DFT results

Compound, Symmetry, Theory, Result
CoCrV4O12 (cobalt chromium vanadium oxide), P1, r2SCAN+U, quadrupole coupling size (Cr) 13.8 MHz; highest NQR line (Cr) 6.94 MHz
La2Pt6GaSi, Pmmn, r²SCAN, quadrupole coupling size (Ga) 26.4 MHz; highest NQR line (Ga) 13.2 MHz; field gradient Vzz (Si) -1.88 ×10²¹ V/m²; field gradient's asymmetry (Si) 0.10
BaSrRhO3 (barium strontium rhodium oxide), C2/m, r²SCAN, quadrupole coupling size (Sr) 9.63 MHz; highest NQR line (Sr) 1.53 MHz; field gradient Vzz (Rh) -11.0 ×10²¹ V/m²; field gradient's asymmetry (Rh) 0.97
InGa14Al intermetallic, Amm2, r²SCAN, quadrupole coupling size (Al) 1.94 MHz; highest NQR line (Al) 0.573 MHz
Ca5Zn2Sb (calcium zinc antimonide), I4/mcm, r²SCAN, quadrupole coupling size (Sb) 51.5 MHz; highest NQR line (Sb) 15.4 MHz
Dy2NiMnO6, P21/c, r2SCAN+U, quadrupole coupling size (Mn) 10.5 MHz; highest NQR line (Mn) 3.03 MHz
CaNiAs, P-6m2, r²SCAN, quadrupole coupling size (Ni) 7.30 MHz; highest NQR line (Ni) 3.65 MHz; field gradient Vzz (As) 1.50 ×10²¹ V/m²; field gradient's asymmetry (As) 0.00; quadrupole coupling size (As) 11.2 MHz; highest NQR line (As) 5.62 MHz
SrCaZn4 intermetallic, Imm2, r²SCAN, quadrupole coupling size (Ca) 0.839 MHz; highest NQR line (Ca) 0.179 MHz
SrPd2PtAs (strontium palladium platinum arsenide), P4/nmm, r²SCAN, quadrupole coupling size (As) 13.0 MHz; highest NQR line (As) 6.48 MHz
HfPd4Au3 intermetallic, P4/mmm, r²SCAN, quadrupole coupling size (Pd) 83.2 MHz; highest NQR line (Pd) 24.9 MHz
Cu2PdSi (copper palladium silicide), Cmcm, r²SCAN, quadrupole coupling size (Pd) 58.3 MHz; highest NQR line (Pd) 15.8 MHz; field gradient Vzz (Si) 3.27 ×10²¹ V/m²; field gradient's asymmetry (Si) 0.46
Lu3Au3Sb4 (lutetium gold antimonide), I-43d, r²SCAN, quadrupole coupling size (Sb) 298 MHz; highest NQR line (Sb) 89.3 MHz
Ce2ZrTiN5, Cmc21, r²SCAN, quadrupole coupling size (Ti) 22.7 MHz; highest NQR line (Ti) 4.71 MHz
Mg2Pd2Zn3 intermetallic, C2/m, r²SCAN, quadrupole coupling size (Pd) 58.1 MHz; highest NQR line (Pd) 17.4 MHz
RbAsS3, P21, r2SCAN+rVV10, quadrupole coupling size (As) 174 MHz; highest NQR line (As) 88.2 MHz
MgTa2B6 (magnesium tantalum boride), P6/mmm, r²SCAN, quadrupole coupling size (Ta) 875 MHz; highest NQR line (Ta) 188 MHz; field gradient Vzz (B) 0.32 ×10²¹ V/m²; field gradient's asymmetry (B) 0.17; quadrupole coupling size (B) 0.313 MHz; highest NQR line (B) 0.157 MHz